When a neutral O interstitial (Oᵢ) in YInAl₂N₄ (I4̄) (pure-element reservoirs, 40-atom supercell) is calculated with r²SCAN+rVV10 (remark: doubtful: it includes the strain energy of another functional's geometry), the defect formation enthalpy ΔHf is -0.36 eV.